Simulation summary

Calculations on Ni₃CoSe₈ (C2/m) with r²SCAN+rVV10 yield a vertical distance between the top and bottom atoms of a layer of 2.61 Å, a layer strain upon isolation from the bulk of -3.3 %, a repeat distance per layer in the bulk of 5.01 Å and a shortest interatomic distance between layers of 3.25 Å.
Calculations on Mg at the Al position (Mg_Al) in Ga₃AlSb₄ (P4̄3m) with DFT-HSE06 yield a transition level ε(0/-) measured from the VBM of 0.02 eV and a transition level ε(0/-) measured down from the CBM of 1.04 eV.
With DFT-r2SCAN, we obtain for CaRh₂Ge₂ (101) (I4/mmm) (terminated by Ca over Rh) a work function Φ of 2.6 eV.
With r²SCAN with HSE06 band edges, we obtain for a Se vacancy defect (Vac_Se) in Mg₂SeS (R3̄m) (in the growth limit that most favours this defect) (remark: further charges may be stable) a formation energy with the Fermi level at midgap of 0.21 eV.
With r²SCAN with HSE06 band edges, we obtain for Ga on the Bi site (Ga_Bi) in Ca₂BiGaO₆ (P2₁/c) a transition level ε(2+/+) measured from the VBM of 0.99 eV, a transition level ε(2+/+) measured down from the CBM of 1.76 eV, a transition level ε(+/0) measured from the VBM of 1.44 eV, a transition level ε(+/0) measured down from the CBM of 1.30 eV, a transition level ε(0/2-) measured from the VBM of 1.61 eV and a transition level ε(0/2-) measured down from the CBM of 1.13 eV.
Calculations on NiV₃O₈ (P1) with r²SCAN+U yield an E_form of -2.1 eV/atom.
With r²SCAN+rVV10, we obtain for Hf₂SiAsTe₂ (P4̄m2) a layer strain upon isolation from the bulk of -0.2 %, a repeat distance per layer in the bulk of 10.00 Å and a shortest interatomic distance between layers of 4.11 Å.
With DFT-r2SCAN, we obtain for a neutral Cu vacancy defect (Vac_Cu) in CuZn₂AlS₄ (I4̄2m) (at the Cu-rich extreme) a formation energy of 0.9 eV.